compound	space group	theory	remark	atomic volume [Å^3/atom]
LaCoN3	C2/m	r²SCAN	-	15.7
TiMnS4	P2/m	BEEF-vdW	-	20.6
Hf₄Zr₄C₄N	C2/m, monoclinic	HISS	-	15.3
Pd2In	C2/m	PET-OMAD-S (machine-learned potential)	-	16.2
Mg₂BiSbN₄	Pmn2₁, orthorhombic	MACE-MPA-0+D3(BJ) (machine-learned potential)	doubtful: it relaxed to a cell whose proportions differ from the given one's by over 8%	15.0
Tl₂MnBrCl₅	I4mm, tetragonal	LDA	-	23.0
Hg₂MgO₃	Cmc2₁, orthorhombic	MACE-MPA-0 (machine-learned potential)	-	16.1
LiSnS₂	R3̄m, rhombohedral	CHGNet 0.3.0 (machine-learned potential)	-	20.1